Ca3Ti2O7 (Imm2)
functional: DFT-r2SCAN
frequency of the strongest IR mode: 329 cm-1
maximum IR mode intensity: 2943 km/mol
total IR intensity: 19172 km/mol
highest infrared-active longitudinal optical mode frequency: 825 cm-1

triclinic ZnGaAlTe2Se2 (P1)
functional: r²SCAN+rVV10 and r²SCAN
frequency of the strongest IR mode: 324 cm-1
maximum IR mode intensity: 315 km/mol
total IR intensity: 1626 km/mol
highest infrared-active longitudinal optical mode frequency: 371 cm-1

orthorhombic magnesium dititanate (Cmc21)
functional: DFT-r2SCAN
frequency of the strongest IR mode: 430 cm-1
maximum IR mode intensity: 3231 km/mol
total IR intensity: 12748 km/mol
highest infrared-active longitudinal optical mode frequency: 888 cm-1

GaMoSbO6 (P42nm)
functional: r²SCAN and HSE06
frequency of the strongest IR mode: 433 cm-1
maximum IR mode intensity: 2840 km/mol
total IR intensity: 8832 km/mol
highest infrared-active longitudinal optical mode frequency: 764 cm-1

orthorhombic GaRhS3 (Pnma)
functional: DFT-r2SCAN
frequency of the strongest IR mode: 346 cm-1
maximum IR mode intensity: 221 km/mol
total IR intensity: 722 km/mol
highest infrared-active longitudinal optical mode frequency: 417 cm-1

CdCl2-type NiCl2 (R-3m)
functional: r²SCAN+U+rVV10 and HSE06
frequency of the strongest IR mode: 225 cm-1
maximum IR mode intensity: 293 km/mol
total IR intensity: 330 km/mol
highest infrared-active longitudinal optical mode frequency: 301 cm-1

triclinic Sr2(Se2O5)(SeO3) (P-1)
functional: DFT-r2SCAN
frequency of the strongest IR mode: 540 cm-1
maximum IR mode intensity: 782 km/mol
total IR intensity: 6224 km/mol
highest infrared-active longitudinal optical mode frequency: 921 cm-1

chalcopyrite BeSiAs2
functional: DFT-r2SCAN
frequency of the strongest IR mode: 518 cm-1
maximum IR mode intensity: 330 km/mol
total IR intensity: 878 km/mol
highest infrared-active longitudinal optical mode frequency: 543 cm-1